Computed values

Q: What does HSE06 give for substitutional Nb on an Hf site near the amorphous HfO2/amorphous SiO2 interface (d = 0.2 Å from interface 2 into a-HfO2, local coordination 7 × O) (remark: one site in one model)?
A: The total spin magnetization in charge state +1 is 0.00 μB, the nearest-neighbor distance of the Nb atom, to O, charge state +1 is 1.918 angstrom and the net atomic charge on the Nb atom from IAO population analysis, charge state +1 is 1.90 e.

Q: What does RPBE at r²SCAN's lattice give for a substitutional magnesium impurity at the gallium site next to a substitutional oxygen impurity at the phosphorus site in zinc-blende gallium(III) phosphide [F-43m] (charge 0, C3v symmetry, local vibrational mode: the highest of 2, shared by the defect's Mg and O) (remark: the cell may be too small; may lie within the host's longitudinal optical band)?
A: The harmonic mode frequency ω (64-site supercell, Brillouin zone sampled at one point) is 423 cm⁻¹.

Q: What does r2SCAN give for Zn-doped SiGe (F-43m, 6.25% of Si sites substituted, 1.5×10²¹ cm⁻³) (ordered alloy phase, periodic dopants in the neutral charge state, lattice vectors of the r2SCAN-relaxed undoped host) (remark: not checked against measurements)?
A: The spin-orbit correction to the Fermi level's depth below the valence band maximum of the undoped host with rigid bands at the same hole density is 0.057 eV.

Q: What does RPBE//rev-vdW-DF2 give for HCHO adsorbed on Mo(110) precovered with 8.9 Cl per nm² (1.12 nm² cell) (remark: the same calculation in rev-vdW-DF2 missed its lab check on clean surfaces; the layer rearranges into a higher form than its reference, and a lower one may exist)?
A: The adsorption energy (negative values indicate binding) is 0.57 eV and the ΔE_ads relative to the clean surface (positive = weaker adsorption) is 2.14 eV.

Task: estimate the r²SCAN-D4/SMD//B3LYP-D4 result for the aqueous cleavage of the Si-H bond of SiF3-H by F⁻ with NH4⁺ (3 further explicit waters, etchant at 1 mol/L, its parts already together, associative path) (remark: this method missed its lab check).
Answer: Gibbs free energy of activation ΔG‡ at 25 °C for the greatest climb from the reactants or any previously reached minimum 44.7 kJ/mol and log10 k (Eyring, per bond, k in s⁻¹, 25 °C, 1 M preassociated etchant) 5.0

Q: What does r²SCAN+rVV10 give for an N atom (in C4H10N; bonded to 2 C, and to Hf of the surface) of the adsorbed product of the step SiH2(NEt2)2 → SiH2(NEt2)* + NEt2* on clean monoclinic HfO2(-111) slab (surface concentration Γ = 0.76 nm⁻²) (remark: the product may have lower forms)?
A: The N-C bond distance is 1.46 angstrom, the N–Hf(surf) bond length is 2.07 angstrom and the height h above the top non-H atom of the adsorbate-free slab is 1.3 angstrom.

Q: What does PBEsol ΔSCF on r²SCAN geometries give for a substitutional lanthanum impurity at the hafnium site next to the oxygen vacancy in HZO (HfZrO4) [Pc] (polar orthorhombic phase, Hf and Zr in alternate (001) planes, charge -1, on the O site with 2 Hf at 2.04 to 2.13 Å and 1 Zr at 2.17 Å, atom: Zr with 6 O at 2.06 to 2.30 Å, 2.2 Å from the defect) (remark: such values missed their lab check, which had only other elements)?
A: The Zr 3d XPS chemical shift relative to the defect-free host is -1.26 eV.

Q: What does B3LYP-D4/C-PCM with no outer waters give for aqueous [RuI2(H2O)4]⁺ (octahedral, doublet)?
A: The highest harmonic vibrational frequency is 3766 cm⁻¹.

Task: estimate the HSE06-D3(BJ)//r²SCAN+rVV10 result for the reaction NH3(g) + H* → NH2* + H2(g) (exchange with a surface group; the molecule's H atom bonds to the surface group's H atom, and the rest of the molecule stays on the surface) at a surface In atom on H-covered InN(0001) surface (θ(H) = 3/4, in-plane cell area 1.30 nm²) (remark: not checked against measurements; a higher saddle may lie on the way; the barrier may be largely the molecule's release from another site; the saddle covers only a later part of the step; the saddle covers only part of the step; the saddle may be that of another motion).
Answer: activation energy of the reverse reaction starting from the adsorbed products 0.31 eV

Q: What does r²SCAN on HSE06 geometries give for a substitutional niobium impurity at the silicon site in 4H-silicon carbide (4H polytype, charge -1, spin 1, on the quasi-cubic site of Si, about C3v symmetry, nucleus: C with 4 Si at 1.88 Å, 4.24 Å from the atom with the most spin, mean of 6 alike) (remark: in a test radical the isotropic part was over 25% off the all-electron value)?
A: The carbon-13 contact hyperfine coupling is 5.70 MHz and the axial component b of the carbon-13 hyperfine tensor (A∥ = a + 2b) is 0.44 MHz.

Q: What does r2SCAN give for an H atom (of a hydroxyl; nearest O at 1.019 and 1.48 Å; its O has Ga at 1.94 Å (which has 3 O), Ga at 2.03 Å (6 O), Zn at 2.10 Å (5 O)) at interstitial H (charge -1; as a hydroxyl; nearest metals Zn at 2.5 Å, Ga at 2.5 Å, Ga at 2.6 Å, Ga at 2.6 Å and Ga at 2.8 Å) in amorphous Ga-Zn oxide (Ga:Zn = 5:1) (remark: such values missed their lab check, which had only other elements; a learned potential made the glass; metals trap two of the electrons)?
A: The quadrupolar coupling C_Q(²H) is 0.149 MHz and the asymmetry η_Q of the quadrupole coupling tensor is 0.05.

Task: estimate the HSE06 on r²SCAN+rVV10 geometries result for HfO2 (polar orthorhombic, No. 29) doped with Y and Mo on 12.5% and 6.25% of the cation sites respectively (zero external stress, one special quasi-random Hf26Y4Mo2O64 cell, domain-wall-free switching with interchange of the spacer and polar layers) (remark: another path to the same state is lower).
Answer: theoretical band gap (at the transition state) 3.35 eV

Q: What does r2SCAN give for Zn on Si's site near the interface of amorphous SiO2 on amorphous InGaZnO4 (model 2) (0.9 Å into the amorphous SiO2 from interface 2, at a site bonded to 4 O) (remark: one site in one model; shallow levels aren't counted; includes a wider rearrangement of the stack)?
A: The only stable charge state within the gap of amorphous InGaZnO4 is -2 e.

Task: estimate the rev-vdW-DF2//r²SCAN+rVV10 result for H-passivated Ge(111) (one H per top Ge atom) in which 4.8 H/nm² have been swapped for Br (1.25 nm² surface cell) (remark: r2SCAN+rVV10 missed its lab check on level shifts).
Answer: ΔE_vac vs. the unmodified surface (referenced to the potential deep in the slab) 1.03 eV

Q: What does PBEsol ΔSCF on r²SCAN+rVV10 geometries give for a C atom (in C6H18N3Si; bonded to 2 H and N, and to Si of the surface) of reacted SiH(NMe2)3 (split into C6H18N3Si (on N and Si) and H (on N)) on clean β-Si3N4(0001) slab (surface concentration Γ = 0.67 nm⁻²) (remark: its lab check passed, but had no case like this; the surface is metastable, as it has a lower form; other products may be lower)?
A: The BE(C 1s) relative to E_vac of the surface prior to adsorption (single-line experimental calibration) is 290.39 eV.

Q: What does r2SCAN give for RuSi [Pm-3m] (in shear on (001) along [100], other stresses relaxed) (remark: past the first instability in r2SCAN)?
A: The minimum phonon frequency over q-points commensurate with a small supercell at a shear strain of 14% (excluding acoustic modes at Γ, imaginary given as negative) is -3.56 THz, the minimum phonon frequency over q-points commensurate with a small supercell at a shear strain of 17.5% (excluding acoustic modes at Γ, imaginary given as negative) is -5.05 THz and the minimum phonon frequency over q-points commensurate with a small supercell at a shear strain of 28% (excluding acoustic modes at Γ, imaginary given as negative) is -7.38 THz.

Task: estimate the RPBE result for a single Co adatom on the Co_0.75Sb_0.25 surface alloy on Co(0001) (alloyed in the top layer only) (remark: the same calculation in r2SCAN+rVV10 missed its lab check on metal adatoms; the added element's arrangement is assumed; one such structure, met by chance).
Answer: atomic adsorption energy with respect to the isolated atom, once incorporated into or reconstructing the surface -4.368 eV

Q: What does r²SCAN+rVV10 give for Sr-doped polar orthorhombic (Pca2_1) ZrO2 with Sr on 3.12% of cation sites, compensating vacancies on 1.56% and uncompensated vacancies on 1.56% of the O sites (mechanically free, single Zr31SrO62 SQS, monodomain, long axis as 1, polarization as 3, sign of P taken from the fluorite reference) (remark: not checked against measurements)?
A: The e33 is -1.71 C/m², the e31 is -1.29 C/m², the e32 is -1.83 C/m², the e15 is -0.18 C/m² and the e24 is 0.68 C/m².

Task: estimate the HSE06 result for a gold interstitial in wurtzite gallium(III) nitride [P6_3mc] (charge 0, spin 1/2, about C1 symmetry, nucleus: N with 3 Ga at 1.92 to 1.95 Å and 1 Au at 2.04 Å, 2.7 Å from the atom with the most spin).
Answer: local p-channel spin population (PAW-sphere projection) 0.080 electrons

Task: estimate the RPBE//r²SCAN+rVV10 result for the etch step (*O)SiF3 + Cl(g) → *O• + SiClF3(g) (Cl• breaking the last Si-O back bond, from the Si side; once the site has reacted with 2 HF) on α-cristobalite SiO2(101) with 4.9 F per nm² (1.63 nm² cell) (remark: not checked against measurements).
Answer: energy to desorb the gaseous product -0.13 eV

Q: What does transition-state theory on PBEsol with r²SCAN+rVV10's prefactor give for an isolated Cu adatom at the B-type step (triangular microfacet) on Os(0001) (remark: the same calculation in r2SCAN+rVV10 missed its lab check on barriers)?
A: The hop-over (roll-over) step-descent rate per path at 25 °C is 24000 s⁻¹, the hop-over (roll-over) step-descent rate per path at 100 °C is 950000 s⁻¹, the hop-over (roll-over) step-descent rate per path at 250 °C is 6.2e+07 s⁻¹ and the hop-over (roll-over) step-descent rate per path at 400 °C is 6.2e+08 s⁻¹.

Q: What does ωB97M-V/SMD//B3LYP-D4 give for Si-N bond breaking by H2O (NH3-assisted, aqueous, Si3N4 cluster model Si(NH2)F2-N(SiH3)2) (associative attack at 1 molar etchant, with 3 more water molecules included explicitly) (remark: this method missed its lab check)?
A: The relative electronic energy of intermediate 3 (adduct, separated reactants as zero) is -91.8 kJ/mol, the electronic energy of the fourth transition state relative to the separated reactants (Si-O forms) is -73.6 kJ/mol, the E(adduct INT4) − E(separated reactants) is -98.3 kJ/mol, the electronic energy of TS5 relative to separated reactants, H transfer is -97.0 kJ/mol, the ΔE_el(INT5, adduct) vs. separated reactants is -118.9 kJ/mol and the electronic energy of the sixth transition state relative to the separated reactants (H transfer) is -81.1 kJ/mol.

Q: What does optB88-vdW//rev-vdW-DF2 give for the elementary step Al(C2H5)Cl2* + * → AlCl2* + C2H5* on Al-terminated Ni2Al3(10-11) (remark: the same calculation in rev-vdW-DF2 missed its lab check)?
A: The forward activation barrier from the adsorbed reactant is 0.91 eV and the transition-state energy referenced to the vapor-phase reactant is -1.60 eV.

Task: estimate the r²SCAN with half a core hole result for an O atom (neighbours Ga at 1.86 Å (which has 4 O), Ga at 1.91 Å (4 O), Ga at 2.03 Å (4 O); 1.69 Å from the defect) at an O vacancy (charge +2; the missing O was bonded to 3 Ga; nearest metals Ga at 2.2 Å, Ga at 2.3 Å, Ga at 2.3 Å, Ga at 3.4 Å and In at 3.4 Å) in amorphous indium-gallium oxide (1:5 In:Ga) (remark: such values missed their lab check; a learned potential made the glass).
Answer: O K-edge XAS onset shift vs. the same atom in the defect-free structure 0.20 eV and centre-of-gravity shift of the O K-edge absorption spectrum with respect to the same atom in the defect-free cell -0.32 eV

Q: What does PBE0-D3(BJ)//ωB97X-D3(BJ) give for the product complex of the gas-phase protolysis YCp3 + HI → YCp2I + CpH (2S+1 = 1) (remark: not checked against measurements)?
A: The enthalpy at 298 K with respect to the infinitely separated reactants is -112.4 kJ/mol.

Q: What does r2SCAN give for a phosphorus interstitial in palladium (Pd) [Fm-3m] (in equilibrium with P2 at 1 bar, compound phases excluded) (remark: not checked against measurements; run without spin, though r2SCAN would give the crystal moments; beyond the dilute limit, so only a formal value)?
A: The log₁₀ solubility of P (P/host atomic ratio) at 100 °C is 24.6, the log₁₀ solubility of P (P/host atomic ratio) at 400 °C is 11.4 and the log₁₀ solubility of P (P/host atomic ratio) at 800 °C is 5.4.

Q: What does HISS + one-dimensional multiphonon theory with HSE06 coupling give for Pt on Zr's site in monoclinic ZrO2 [P21/c] (net spin 1 μB at charge -1 and 0 μB at charge -2, in a metastable form at charge -1) (remark: one charge is never the lowest (negative U); the host also self-traps holes; from an extrapolated curve; other routes probably dominate; such values missed their lab check badly, and real capture can be far faster)?
A: The σ_p (direct multiphonon, 300 K, q = -2) is 9.1e-23 cm².

Q: What does r²SCAN+rVV10 give for cluster of 5 Sb atoms on Ir(111) (most favorable stacked or standing-up configuration)?
A: The shortest Sb-Sb distance in the cluster is 2.74 angstrom, the distance to the nearest surface Ir atom is 2.58 angstrom, the cluster charge by Bader (QTAIM) partitioning is 1.89 e, the sum of the Hirshfeld spin moments of the cluster atoms is 0.0 μB and the adhesion energy of the cluster to the support, without cluster relaxation energy (positive = attractive) is 14.12 eV.

Q: What does LDA give for polar orthorhombic HfO2 whose cation sites are 12.5% Gd and 6.25% Si, with 3.12% of the O sites vacant to compensate (zero stress, single Hf26Gd4Si2O62 SQS, homogeneous polarization switching via the tetragonal phase) (remark: not checked against measurements; the polar phase is strongly distorted; includes an atom's hop to another site; the tetragonal structure is distorted)?
A: The ferroelectric switching energy barrier is 74.4 meV per formula unit, the relative energy of the reversed state (initial state = 0, dopants not redistributed) is 20.3 meV per formula unit and the ferroelectric polarization P_s along c, half of the total reversal 2P_s is 41.3 μC cm⁻².

Task: estimate the r²SCAN+rVV10//rev-vdW-DF2 result for SiH3SiH2SiH2* on acac-precovered NiSi(111) (mixed Ni–Si termination, 1.9 acac ligands/nm²) (1.54 nm² cell, acac: acetylacetonate) (remark: the same calculation in rev-vdW-DF2 missed its lab check on clean surfaces; the clean surface's cell may differ in width).
Answer: ΔE_ads relative to the clean surface (positive = weaker adsorption) 0.12 eV

Q: What does PBEsol on HSE06 geometries give for N on O's site next to Zn on In's site in bixbyite In2O3 [Ia-3] (charge +2, spin 1, on the In site with 6 O at a mean 2.19 Å, about C1 symmetry, nucleus: In with 5 O at 2.10 to 2.17 Å, 3.35 Å from the atom with the most spin)?
A: The indium-115 quadrupole coupling constant eQV_zz/h is 212 MHz and the spin density integrated over the atom's Voronoi cell is 0.011 electrons.

Q: What does HSE06 ΔSCF on r²SCAN+rVV10 geometries give for a surface Ga atom (bonded to 3 O, and to N of the adsorbate; 0.2 Å below the adsorbate-free surface's top heavy atom; one of 3 alike) beside intact adsorbed HfCp(NMe2)3 on clean β-Ga2O3(010) slab (surface concentration Γ = 0.73 nm⁻²) (remark: its lab check passed, but had no case like this; the surface is metastable, as it has a lower form; partly dissociated, with a bond stretched by over 18%; its calibration, in a metal, may not carry over; a bond of the surface opens)?
A: The BE(Ga 2p3/2) relative to E_vac of the surface prior to adsorption (single-line experimental calibration) is 1123.07 eV.